TASK on r2SCAN geometries predicts that rutile GeO2 (P42/mnm) with Mo at 4.17% of the Ge positions and a dopant density of 1.5 × 10²¹ /cm³ (periodic dopants in the neutral charge state, lattice vectors of the r2SCAN-relaxed undoped host, spin-orbit effects omitted) (remark: not checked against measurements) has a theoretical mean energy of the third-lowest majority-spin Mo d level in the gap (above the valence band edge) of 2.84 eV, a theoretical bottom of the third-lowest majority-spin Mo d level in the gap (above the valence band edge) of 2.82 eV, a theoretical top of the third-lowest majority-spin Mo d level in the gap (above the valence band edge) of 2.86 eV, a filling of the third-lowest majority-spin Mo d level in the gap of 0.0 % and a share on Mo of the third-lowest majority-spin Mo d level in the gap of 76 %.